crystal, space group, system, functional, remark, result
gaseous AlCl2(AsH3), -, name: (arsine)dichloroaluminium, binary-encounter-Bethe (BEB) theory on G0W0 levels//ωB97X-D3(BJ), not checked against measurements, total electron-impact ionization cross section Q_ion(50 eV) 15.5 Å²; total electron-impact ionization cross section Q_ion(70 eV) 15.6 Å²; total electron-impact ionization cross section Q_ion(100 eV) 14.5 Å²; total electron-impact ionization cross section Q_ion(200 eV) 10.7 Å²; total electron-impact ionization cross section Q_ion(500 eV) 5.96 Å²; total electron-impact ionization cross section Q_ion(1000 eV) 3.53 Å²
bare TiN(100), -, "Mo atom (bonded to O and 4 Cl, and to N of the surface) of intact adsorbed MoOCl4, coverage 0.86 per nm²", RPBE ΔSCF on r2SCAN+rVV10 geometries, "not checked against measurements; partly dissociated, with a bond stretched by over 18%; may be in another magnetic state; less sure for a transition metal in a compound", ΔBE(Mo 3d5/2) vs. Mo bonded to O and 4 Cl in MoOCl4(g) (adsorbate-free surface work function added) -8.37 eV
single interstitial Ag atom in a-Ni50Zr50, -, "starting positions at the largest voids, after relaxation, mean over sites", RPBE on r2SCAN geometries, not checked against measurements; a learned potential made the glass, solution energy relative to bulk Ag 0.49 eV; saddle-point energy of the lowest-barrier hop relative to bulk Ag 1.70 eV
rhombohedral lanthanum aluminum oxide, R-3c, "strontium–silicon defect pair (Sr(La)–Si(Al)), charge 0, atom: Sr with 12 O at 2.58 to 2.86 Å and 2 Al at 3.26 Å, part of the defect", HSE06 ΔSCF on r2SCAN geometries, "such values missed their lab check, which had only other elements", Sr 3d core-level binding energy shift relative to substitutional Sr on the La site in charge state -1 0.09 eV
α-cristobalite SiO2(101) with 4.9 single silanols per nm², -, "band of the Ru-O stretch of OH bonded to Ru (mixed with the skeletal bend at C bonded to O and Ru; skeletal bend at Ru bonded to two C and three O; one mode per cell) at the reacting site after the step O-Ru(C5H5)(CO)2* + H2O → O-Ru(OH)(CO)2* + CpH (earlier: RuCpEt(CO)2 binds at O-H and loses Et as C2H6), 1.6 nm² cell", PBEsol, the product may have lower forms, average bond length for the stretching mode 2.038 Å
the reaction Rh(EtCp)(cod)* + O* → Rh(cyclo[CH2CH2CHCHCH2CHCHCH])(EtCp)* + OH* on Rh(111) precovered with 7.6 O per nm², -, "1.57 nm² cell, cod: 1,5-cyclooctadiene", rev-vdW-DF2, "this method missed its lab check on clean surfaces' barriers; the layer has a lower arrangement that the search missed; the layer rearranges into a higher form than its reference, and a lower one may exist; the search may have missed a lower arrangement of the layer; it binds differently on the clean surface; the clean surface's cell may differ in width", "TS energy shift, covered minus clean surface, gas-referenced 0.56 eV"
Ge (germanium), -, "nitrogen–carbon defect pair (N(Ge)–C(Ge)), at the measured lattice, charge 0, spin 1/2, about C3v symmetry, nucleus: Ge with 4 Ge at 2.45 Å, 5.78 Å from the atom with the most spin, mean of 3 alike", HSE06, -, net spin within the atom's Voronoi cell 0.015 electrons; l = 0 projected spin population in the atom's PAW sphere 0.001 electrons; net p-electron spin within the atom's projector augmented-wave sphere 0.008 electrons
elementary step SiFI3* → SiI3* + F* on Si-terminated MoSi2(10-11) (hexagonal phase), -, -, harmonic transition-state theory on optB88-vdW//rev-vdW-DF2, the same calculation in rev-vdW-DF2 missed its lab check on barriers, log10 of the forward rate coefficient in s⁻¹ at 200 °C 1.8; log10 of the forward rate coefficient in s⁻¹ at 300 °C 3.7; log10 of the forward rate coefficient in s⁻¹ at 400 °C 5.0; log10 of the reaction probability per incident gas molecule at 300 °C -6.9
"initially bare diamond(100), with symmetric dimers (2×1), after adsorbing 7.9 Cl per nm²", -, 1.01 nm² cell, r2SCAN+rVV10, from a provisional projection; r2SCAN+rVV10's magnetism here may be an artefact, "average back-bond ICOHP to C before surface modification (bonds that stay intact, surface C that receives 1 added Cl) -12.84 eV; final-state average ICOHP of the unbroken back bonds to C of surface C atoms having 1 added Cl neighbors -10.03 eV"
ordered Mg0.25Zn0.75Se, P-43m, "iridium-for-magnesium substitution (Ir(Mg)), chemically ordered alloy", r2SCAN with HSE06 band edges, -, lowest stable charge state q -1 e
substitutional Sn on the Pd site in amorphous Pd80Si20, -, arithmetic mean over sites, RPBE on r2SCAN geometries, not checked against measurements; a learned potential made the glass, E_sub (vs. bulk Sn and bulk Pd) -0.05 eV
wurtzite ZnO, P63mc, "N on O's site next to Si on Zn's site, charge +1, Cs symmetry", RPBE at r2SCAN's lattice, -, "interatomic distance d_Si–O from the defect Si, averaged over 3 adjacent O atoms 1.693 Å; length of the defect's N-Si bond 1.691 Å"